DFT results

* PNO (I2₁2₁2₁), V(P)×, cell size N_atoms = 48: r2SCAN+rVV10 total spin magnetic moment of the cell 1 μB, maximum spin magnetic moment on a single atom 0.264 μB
* (100)-oriented ordered ZrIn₀.₅Al₀.₅ surface (I4/mmm), 6.5 Å slab: PET-OMat-S (machine-learned potential) surface energy per unit area 1.28 J m-2